Computed values

[r²SCAN+U] Cr3(PO4)2 (space group #2): distance to the next valence band of its spin = 0.01 eV
[r2SCAN meta-GGA] Na6MnS4 (space group #186): distance to the next valence band of its spin = 0.00 eV